[r2SCAN+rVV10] indium gallium sulfide (InGa2S3) (space group C2/c), (001) surface: VBM depth below vacuum = 6.2 eV
[r2SCAN+rVV10] rubidium gallium selenide (RbGaSe2) (space group C2/c), (010) surface: VBM depth below vacuum = 4.9 eV
[r2SCAN+rVV10] MgPdO3 (space group R-3), (0001) surface: VBM depth below vacuum = 7.9 eV
[r2SCAN] Ge5S6 (space group F-43m), (110) surface: VBM depth below vacuum = 5.9 eV
[r2SCAN] Ca3MgZrO6 (space group R-3c), (11-20) surface: VBM depth below vacuum = 4.3 eV
[r2SCAN+rVV10] K2Ge2SiO7 (space group P2_1), (001) surface: VBM depth below vacuum = 4.0 eV
[r2SCAN] Y2MgNSe2F (space group P-1), (201) surface: VBM depth below vacuum = 5.1 eV
[r2SCAN] Al2Si2O7 (space group C2/c), (11-1) surface: VBM depth below vacuum = 8.3 eV
[PBEsol] BaHfN2 (space group P4/nmm), (001) surface: VBM depth below vacuum = 2.2 eV
[r2SCAN] nickel iron oxide (Ni6Fe2O9) (space group R-3), (2-1-16) surface: VBM depth below vacuum = 5.0 eV
[r2SCAN] ordered spinel Li2MgMn3O8, (100) surface: VBM depth below vacuum = 5.5 eV
[r2SCAN] silver tantalum tungsten sulfide (AgTaW3S8) (space group P6_3/mmc), (0001) surface: VBM depth below vacuum = 4.4 eV
[r2SCAN] Cd2TiGeO6 (space group P2_1/c), (201) surface: VBM depth below vacuum = 7.1 eV
[r2SCAN] calcium aluminum chromium oxide (CaAlCrO4) (space group Pnma), (101) surface: VBM depth below vacuum = 5.7 eV
[r2SCAN+rVV10] rhombohedral Bi2Te3 (space group R-3m), (0001) surface: VBM depth below vacuum = 5.7 eV [measured: Bi2Te3 (R-3m): ionisation energy 5.3 eV (photoemission threshold)]
[r2SCAN] AlGeTaO6 (space group Pbcn), (021) surface: VBM depth below vacuum = 7.1 eV